Simulation summary

HSE predicts that BeGeN2 (space group Pmc21) has a volume of 9.1 Å³/atom. r²SCAN predicts that Ir<sub>2</sub>Si<sub>3</sub> (space group P6<sub>3</sub>/mmc) has a density of 10.24 g/cm³, an energy above competing phases of 111 meV/atom, a cohesive energy of 6.22 eV/atom and a states at Fermi level of 0.29 per eV per atom. r²SCAN gives TaO (space group P-62m) a density of 14.05 g/cm³, an energy above competing phases of 601 meV/atom, a cohesive energy of 6.98 eV/atom and a states at Fermi level of 0.64 per eV per atom. r²SCAN+rVV10 gives the (111) surface plane of NiHfGe (space group F-43m) (NSP calculation) a surface energy of 2.40 J/m2.